crystal & space group & case & method & remark & lattice thermal conductivity at 300 K (free paths limited by boundaries to 20 nm) [W/(m K)] & lattice thermal conductivity at 300 K (free paths limited by boundaries to 100 nm) [W/(m K)] & lattice thermal conductivity at 300 K (free paths limited by boundaries to 1000 nm) [W/(m K)] \\
\hline
α-aluminum oxide & - & C(O), neutral defect with 2 unpaired electrons, concentration 1 × 10²⁰ cm⁻³, directionally averaged & HSE06 (partly with r2SCAN force constants) + T-matrix and Boltzmann transport & the same calculation in r2SCAN missed its lab check; leaves out scattering by the defect's spin or reorientation & 12.1 & 20.1 & 29.7 \\
3C-SiC & F-43m & interstitial N, charge +1, 2 unpaired electrons, no free-carrier scattering, 1e20 defects/cm³ & PBEsol (partly with r2SCAN force constants) + T-matrix and Boltzmann transport & the same calculation in r2SCAN missed its lab check on dopants that give free carriers; the defect's scattering is probably a little low; leaves out scattering by the defect's spin or reorientation; may not be converged in the phonon mesh; from a small supercell, whose images affect the defect strongly & 30.5 & 67.4 & 111 \\